Calculated properties

monoclinic HfO$_{2}$ in P2$_{1}$/c, #14, ($\mathrm{Ca_{Hf}}$–$\mathrm{Nb_{Hf}}$) defect complex, charge 0, spin 1/2, about C1 symmetry, nucleus: O with 3 Hf at 2.04 to 2.19 Å, 2.79 Å from the atom with the most spin; DD-PBE0 on HSE06 geometries (remark: this charge is never the stable one); isotropic ¹⁷O hyperfine coupling a -7.53 MHz; axial ¹⁷O hyperfine coupling b (A∥ = a + 2b) -7.21 MHz; net spin on the atom (in its Voronoi cell) 0.040 electrons
monoclinic O$_{2}$Zr in P2$_{1}$/c, #14, point defect $\mathrm{Ba_{Zr}}$, charge -1, spin 1/2, about C1 symmetry, nucleus: O with 3 Zr at 2.06 to 2.14 Å, 2.7 Å from the atom with the most spin; DD-PBE0 on HSE06 geometries (remark: this charge is never the stable one); isotropic ¹⁷O hyperfine coupling a -4.78 MHz; axial ¹⁷O hyperfine coupling b (A∥ = a + 2b) -3.76 MHz; quadrupole coupling eQVzz/h of ¹⁷O -0.58 MHz; net spin on the atom (in its Voronoi cell) 0.021 electrons